Calculated properties

HSE06+D3 gives Al2S2IBr (Cm) (remark: without LO-TO splitting) a highest phonon wavenumber at q = 0 (without LO–TO splitting) of 499 cm^-1.

r2SCAN gives KIrSe2 (R-3m) (remark: doubtful: two programs disagree under PBEsol) an orientation-averaged phonon thermal conductivity at 300 K of 6.652 W m-1 K-1, a lattice thermal conductivity perpendicular to the c axis at 300 K of 8.788 W m-1 K-1, a lattice thermal conductivity parallel to c (300 K) of 2.380 W m-1 K-1 and an orientation-averaged phonon thermal conductivity at 300 K for isotopically pure material of 6.770 W m-1 K-1.